Computed values

Calculations on interstitial Ga near the a-Al2O3/a-InGaZn4O7 interface (4.7 Å into the amorphous Al2O3 from interface 1, bonded to 5 O at charge +3, bonded to 1 Al + 2 O at charge +1) with HISS (remark: one site in one model; one charge is only metastable; not converged with the cell's size; the same calculation in HSE06 missed its lab check) yield a transition level above valence band of amorphous InGaZn4O7 (+3/+2) of 4.39 eV and a transition level above valence band of amorphous InGaZn4O7 (+3/+1) of 3.57 eV.
With rev-vdW-DF2, we obtain for adsorbed CH2CN on Al-terminated NiAl(100) a net Bader charge on the adsorbate of -2.33 e, a work function change on adsorption (one adsorbate per 1.0 nm²) of -0.02 eV and a highest harmonic wavenumber of the adsorbate of 3060 cm-1.
With ωB97X-D3(BJ), we obtain for the gas-phase conversion of RhH2F4 to RhH3F3 via protonolysis by H2 with release of HF a H-F distance (new bond in the second product) of 0.93 Å and a H-F Mayer bond order (new bond in the second product) of 0.97.
Calculations on N on the O site in cuprite (Cu2O) (μ_tot(q = +1) = 2 μB, μ_tot(q = 0) = 1 μB) with DFT-HSE06 (remark: such energies were too low in their lab check) yield a vertical emission energy if radiative (electron capture at charge +1) of 1.95 eV and a vertical photoionization energy (hole release from charge +1) of 0.09 eV.
Calculations on the Al(CH3)2BrCl* → Al(CH3)2Cl* + Br* step on Al-terminated D0₂₃-ZrAl3(110) with optB88-vdW//rev-vdW-DF2 (remark: this method puts whole depositions too far uphill) yield a reaction energy (each species adsorbed separately) of -0.34 eV.
Calculations on an antipolar Pbca HfO2 (001) slab in vacuum (6 cation layers) (indexed on a 10.0 × 5.2 × 5.0 Å cell, bare, doped with 2 N for O and 1 O vacancy per 52 Å² cell, dopants in the middle layers) with one-shot HSE06 on r2SCAN+rVV10 orbitals and geometries (remark: not checked against measurements; the k-mesh can miss a band edge) yield an ionisation energy (face with the higher vacuum level) of 7.66 eV, an ionisation energy (face with the lower vacuum level) of 5.35 eV, an electron affinity (face with the higher vacuum level) of 4.22 eV, an electron affinity (face with the lower vacuum level) of 1.91 eV and a calculated band gap (counting any surface states) of 3.44 eV.
Calculations on an O atom (bonded to 3 In; 3.39 Å from the defect) at interstitial H (charge -1; as H on metal; nearest metals In at 1.7 Å, In at 2.2 Å, In at 2.6 Å, In at 2.8 Å and In at 2.9 Å) in a-In2O3 with DFT-r2SCAN (remark: not checked against measurements; a learned potential made the glass; usually not the lowest form at this charge; without the cell's charged background, about 0.2 eV higher per unit of positive charge; with the core hole its sign may differ) yield an initial-state O 1s binding-energy shift (relative to its element's mean in the defect-free film) of 0.11 eV and an initial-state O 1s binding-energy shift (relative to the same atom without the defect) of 0.14 eV.
Calculations on the etch step COF2(g) → COF (on 1 Ge) + F (on 1 Ge) (COF2 breaking its C-F bond) on clean Ge(100)-p(2×2) surface with buckled dimers (supercell cross-section 1.28 nm²) with RPBE//r2SCAN+rVV10 (remark: not checked against measurements; the path starts from an adduct; the saddle covers only a later part of the step) yield an activation barrier (from the adsorbed state) of 0.27 eV, a transition-state energy (relative to the separated reactants) of 0.47 eV and an overall barrier (largest rise from any state to a later one) of 0.47 eV.
Calculations on an O atom (bonded to 3 Ga; 3.29 Å from the defect) at interstitial H (charge +1; as a hydroxyl; nearest metals Ga at 2.5 Å, Ga at 2.5 Å, Ga at 2.8 Å, Ga at 2.8 Å and In at 3.0 Å) in amorphous 1:4:1 indium-gallium-zinc oxide with DFT-r2SCAN (remark: not checked against measurements; a learned potential made the glass; without the cell's charged background, about 0.2 eV higher per unit of positive charge; with the core hole its sign may differ) yield an initial-state O 1s binding-energy shift (relative to its element's mean in the defect-free film) of 0.38 eV and an initial-state O 1s binding-energy shift (relative to the same atom without the defect) of 0.08 eV.
With DFT-PBEsol, we obtain for tetragonal (P42/nmc) ZrO2 co-doped with 6.25 at.% Zn and 6.25 at.% W (cation basis) (zero external stress, random alloy modelled by one Zr28Zn2W2O64 SQS) (remark: not checked against measurements; the tetragonal cell is distorted, and is tetragonal only on average) a mean optical permittivity of 5.60.
Calculations on an Al atom (bonded to 1 H at 1.73 Å and 4 N at 1.93 to 1.99 Å; bonded to the added H; 4.2 Å into the Al0.25Ga0.75N from the interface at the N face (000-1) of Al0.25Ga0.75N) at interstitial H (charge -1; 4.8 Å into the Al0.25Ga0.75N from the interface at the N face (000-1) of Al0.25Ga0.75N) in a stack of Al0.25Ga0.75N(0001) with an overlayer of Al2O3 with r2SCAN ΔSCF on HSE06 geometries (remark: atoms' shifts narrowly missed their lab check; one small model of the interface; the glass has partly ordered; the frozen core made Al's shifts 12% off in test molecules) yield a core-level Al 2p binding-energy shift (relative to the same atom without the defect) of -0.65 eV.
With DFT-r2SCAN, we obtain for the titanium nitride Ti2N (#136) (anti-rutile-type structure, in tension along [100], other stresses relaxed) a distance between the Ti-N neighbours that the load stretches most (at 27.5% tensile strain) of 2.572 Å, a distance between the Ti-N neighbours that the load stretches most (at 30% tensile strain) of 2.625 Å, a distance between the Ti-N neighbours that the load stretches most (at 32.5% tensile strain) of 2.679 Å, a distance between the Ti-N neighbours that the load stretches most (at 35% tensile strain) of 2.730 Å and a distance between the Ti-N neighbours that the load stretches most (at 37.5% tensile strain) of 2.777 Å.
With DFT-r2SCAN, we obtain for an O atom (bonded to 1 In, 1 Ga and 2 Zn; 3.01 Å from the defect) at an O vacancy with one H 4.0 Å away (charge -1; as H on metal; the missing O was bonded to 2 In and 2 Zn; the metals nearest to the vacant site are In at 1.3 Å, In at 1.7 Å, In at 2.8 Å, Zn at 3.8 Å and Ga at 3.8 Å) in amorphous 3:1:2 indium-gallium-zinc oxide (remark: such values missed their lab check; a learned potential made the glass; metals trap two of the electrons, and in HSE06 such forms are almost never as stable as charge +1) a quadrupole coupling C_Q of ¹⁷O of -2.72 MHz and a field-gradient asymmetry η of 0.45.
With RPBE//rev-vdW-DF2, we obtain for cyclo[CH(CH2CH3)CH2CH2CH2CH2] adsorbed on Ir(100) (remark: the same calculation in rev-vdW-DF2 missed its lab check) an adsorption energy (negative if bound) of 0.36 eV and a formation energy (against CH4(g) and H2(g)) of 6.03 eV.
Calculations on a C atom (in C6H18N3Ta; bonded to 3 H and N; one of 6 alike) of the adsorbed product of the step O-H* + O-Ta(NMe2)4* → (O)2Ta(NMe2)3* + HNMe2 (earlier: Ta(NMe2)5 binds at O-H and loses NMe2 as HNMe2) on amorphous Ta2O5 surface at a coverage of 4.7 OH per nm² (surface coverage 0.79 nm⁻²) with r2SCAN ΔSCF on r2SCAN+rVV10 geometries (remark: not checked against measurements; one small patch, and a learned potential made the glass; the surface is metastable, as it has a lower form; the product may have lower forms) yield a core-level C 1s binding-energy shift (relative to C bonded to 3 H and N in gaseous Ta(NMe2)5) of -0.06 eV, an initial-state part of the C 1s shift (relative to C bonded to 3 H and N in gaseous Ta(NMe2)5) of 0.81 eV and a final-state (screening) part of the C 1s shift (relative to C bonded to 3 H and N in gaseous Ta(NMe2)5) of -0.87 eV.
Calculations on the reaction O-H* + MoO2Cl2 → O-MoO2Cl* + HCl (first ligand exchange) on hydroxylated wurtzite ZnO(10-10), with 3.0 terminal OH, 3.0 bridging OH and 3.0 H2O per nm² (slab area 1.34 nm² per cell) with r2SCAN+rVV10 (remark: this method missed its lab check on barriers; other bonds change too) yield an activation barrier (from the adsorbed state) of 0.60 eV, a transition-state energy (relative to the separated reactants) of -0.74 eV, a reverse barrier (from the adsorbed state) of 0.52 eV and an overall barrier (largest rise from any state to a later one, desorption included) of 0.83 eV.
With rev-vdW-DF2, we obtain for CO adsorbed on Al/Rh-terminated RhAl(110) precovered with 11.9 Al per nm² (1.01 nm² cell) (remark: the surface itself rearranges) a shortest bond from adsorbate C to surface Al of 2.01 Å, a shortest bond from adsorbate C to surface Rh of 2.34 Å, a shortest bond from adsorbate O to surface Al of 1.89 Å and a C-O bond length within the adsorbate of 1.47 Å.
Calculations on the gas-phase protolysis Ti(CH3O)3Br + CH3OH → Ti(CH3O)4 + HBr with collision-limit rate theory on CCSD(T)//ωB97X-D3(BJ) (remark: the same calculation in ωB97M-V missed its lab check on rates; no saddle was found, and the real rate may be far lower; a second search found a slower path, over a saddle) yield a log10 of an upper bound on the rate constant in cm³ molecule⁻¹ s⁻¹ (100 °C, high-pressure limit) of -15.3, a log10 of an upper bound on the rate constant in cm³ molecule⁻¹ s⁻¹ (200 °C, high-pressure limit) of -14.2, a log10 of an upper bound on the rate constant in cm³ molecule⁻¹ s⁻¹ (300 °C, high-pressure limit) of -13.5 and a log10 of an upper bound on the rate constant in cm³ molecule⁻¹ s⁻¹ (400 °C, high-pressure limit) of -13.0.
With LC-ωPBE-D3(BJ)/SMD//B3LYP-D4, we obtain for the aqueous-phase reaction of H2O with Si(OH)3-Si(SiH3)3 (Si cluster model) that breaks the Si-Si bond (microsolvated by 3 additional waters, in pure water, associative channel, not the lowest located) (remark: this method missed its lab check) a Gibbs energy barrier at 25 °C (largest rise from the reactants or any minimum reached first) of 88.7 kJ/mol.
Calculations on fluorine incorporated in place of oxygen in an amorphous oxide of In, Ga and Zn in the atomic ratio 2:3:1 (O site originally coordinated by two Ga (1.88, 2.02 Å), one Zn (2.12 Å) and one In (2.22 Å)) with DFT-HSE06 (remark: a learned potential made the glass; not checked against measurements; one site in one model; one of its charges may have a lower form; includes a lasting rearrangement of the glass) yield a transition level below conduction band (+1/-1) of -1.04 eV.
Calculations on the gas-phase dissociative electron attachment e⁻ + NiH(dmamp) → Ni(dmamp) + H⁻ (dmamp: 1-dimethylamino-2-methyl-2-propoxo) with r2SCAN-D4//ωB97X-D3(BJ) (remark: not checked against measurements) yield a thermochemical threshold energy at 0 K of 2.32 eV.
Calculations on the reaction Si-N + HCl → Si-Cl + H-N of one molecule with one Si-N bond in Hf2Si2O5N2 (amorphous) (at one Si–N bond (1.75 Å) chosen for its low-lying transition state, where the attacked Si has 2 O and 2 N neighbors and the leaving N has 3 Si, at 110° and 120° to the bond) with PBE0-D3(BJ) on r2SCAN+rVV10 geometries (remark: a learned potential made the glass; the attacked bond doesn't fully break) yield a calculated gap of the cell at Γ (in the product) of 4.94 eV.
Calculations on the reaction Ti(NMe2)4 → Ti(NMe2)3* + NMe2* (dissociative adsorption) on adsorbate-free Au(111) (periodic surface cell, 1.16 nm²) with RPBE//r2SCAN+rVV10 (remark: r2SCAN+rVV10 missed its lab check on barriers; a lower path may exist) yield an activation barrier (from the adsorbed state) of 0.76 eV, a transition-state energy (relative to the separated reactants) of 2.45 eV, a reverse barrier of 0.21 eV and an overall barrier (largest rise from any state to a later one) of 2.45 eV.
Calculations on HF-induced splitting of In(NH2)2(NH3)-NHIn(NH2)2(NH3) (InN model cluster) at its In–N bond with H3O⁺ as co-reactant under aqueous conditions (explicit solvation by 3 extra waters, 1 molar etchant in preassociated form, bond from metal to entering group formed first) with ωB97M-V/SMD//B3LYP-D4 (remark: this method missed its lab check; the change with temperature is unreliable; the metal has fewer neighbors than in many solids, so may react far more easily than its film; the metal may hold too few waters; ωB97M-V's barriers on metals are below measured ones; forms with a further bridge, which can be much lower, were left out) yield a Gibbs energy barrier at 80 °C (largest rise from the reactants or any minimum reached first) of 86.6 kJ/mol and a log10 of the Eyring rate per bond in s⁻¹ (80 °C, 1 mol/L of preassociated etchant) of 0.1.
With rev-vdW-DF2, we obtain for CH3C(O)CHC(CH2)O adsorbed on Si-terminated IrSi(011) (axes b < a < c) precovered with 15.3 Si per nm² (1.57 nm² cell) (remark: the surface itself rearranges; an adsorbed state may be short-lived; the layer is metastable) a shortest bond from adsorbate C to surface Si of 1.94 Å, a shortest bond from adsorbate O to surface Si of 1.68 Å, a longest C-C bond length within the adsorbate of 1.52 Å and a longest C-O bond length within the adsorbate of 1.47 Å.
With r2SCAN+rVV10, we obtain for the band of the bend of CH bonded to two C and Hf (mixed with the C-C stretch of CH bonded to two C and Hf; the 3rd highest in wavenumber of 6 such; 2 modes per cell) at the reacting site before the step O-H* + (O)2Hf(C5H5)(NMe2)* → (O)3Hf(C5H5)* + HNMe2 (earlier: HfCp(NMe2)3 binds at O-H and loses NMe2 as HNMe2, then the grafted group loses NMe2 as HNMe2 to another O-H) on OH-terminated amorphous SiO2 (4.1 OH nm⁻²) (supercell cross-section 1.5 nm²) (remark: such values missed their lab check in r2SCAN+rVV10; one small patch, and a learned potential made the glass) a harmonic wavenumber (intensity-weighted mean) of 1082 cm-1.
With LAK on r2SCAN geometries, we obtain for the O atom (of those within 4 Å) whose 1s level changes most at interstitial H (charge -1) in amorphous 10:1:1 indium-gallium-zinc oxide (remark: such values missed their lab check; a learned potential made the glass; some sites aren't minima in HSE06; some sites include a lasting rearrangement of the glass; most sites probably have a lower form) a size of the quadrupole coupling C_Q of ¹⁷O (mean over 28 sites) of 3.17 MHz, a size of the quadrupole coupling C_Q of ¹⁷O (lowest of 28 sites) of 0.89 MHz, a size of the quadrupole coupling C_Q of ¹⁷O (highest of 28 sites) of 5.15 MHz, a scatter (1σ) of the size of the quadrupole coupling C_Q of ¹⁷O (over 28 sites) of 1.26 MHz, a size of the quadrupole coupling C_Q of ¹⁷O (mean over the 10 sites where it's bonded to 3 In) of 3.95 MHz and a size of the quadrupole coupling C_Q of ¹⁷O (mean over the 6 sites where it's bonded to 3 In and 1 Ga) of 2.65 MHz.
With r2SCAN+rVV10, we obtain for ZrO2 (polar orthorhombic, No. 29) doped with Y on 6.25% of cation sites and Cl on 3.12% of anion sites (zero stress, single Zr30Y2O62Cl2 SQS, single domain, axis 1 ∥ long axis, axis 3 ∥ P (fluorite reference)) (remark: not checked against measurements) a piezoelectric constant e33 of -1.96 C/m², a piezoelectric constant e31 of -1.72 C/m², a piezoelectric constant e32 of -2.07 C/m², a piezoelectric constant e15 of -0.26 C/m² and a piezoelectric constant e24 of 0.66 C/m².
With CCSD(T)//ωB97X-D3(BJ), we obtain for the gas-phase dissociative electron attachment e⁻ + SnCl3(NHMe) → SnCl2(NHMe) + Cl⁻ (remark: not checked against measurements) a thermochemical threshold energy at 0 K of 0.06 eV.
Calculations on the reaction Al(OiPr)2* + F* + iPrOH(g) → Al(OiPr)3* + HF(g) at a top Al atom (originally bonded to 3 O and 3 F) on fluorine-passivated α-Al2O3(0001) with 15.3 fluorine atoms per nm² (1.37 nm^2 surface supercell) with ωB97M-V//r2SCAN+rVV10 (remark: not checked against measurements; a state may be metastable) yield a reaction energy of the ligand's uptake of 1.41 eV.
With r2SCAN+rVV10 on rev-vdW-DF2 geometries, we obtain for an ordered monolayer of the thiol C6H6S (R-SH → RS* + ½ H2, R = phenyl) on bare Rh(111) (4.02 molecules per nm², 2 per cell) (remark: not checked against measurements) a work function of the uncoated surface of 5.25 eV.
Calculations on P on Se's site in zinc-blende ZnSe (F-43m) (charge -1, no free-carrier scattering, 1e20 defects/cm³) with r2SCAN + T-matrix and Boltzmann transport (remark: this method missed its lab check on dopants that give free carriers) yield a mean phonon-defect scattering rate from the mass change alone (0.5 THz) of 0.0091 ns⁻¹, a mean phonon-defect scattering rate from the mass change alone (1 THz) of 0.17 ns⁻¹, a mean phonon-defect scattering rate from the mass change alone (1.5 THz) of 1.0 ns⁻¹, a mean phonon-defect scattering rate from the mass change alone (2 THz) of 5.1 ns⁻¹ and a mean phonon-defect scattering rate from the mass change alone (3 THz) of 13 ns⁻¹.